DFT results

formula, symmetry, functional, E_f [eV/atom]
Ba5Nb3O13, "P63/m, #176", r2SCAN, -3.04
Mg25SnSe27, "I4mm, #107", r2SCAN+rVV10, -1.40
Ca3SbN, "P63/mmc, #194", r2SCAN, -1.28
BaPdO3, "P63/mmc, #194", r2SCAN, -1.58